Calculated properties

We ran TPSS on monoclinic Co$_{6}$NiRh [Pm] (remark: doubtful: it includes the strain energy of another functional's geometry) and found that its formation enthalpy is 0.05 eV atom⁻¹.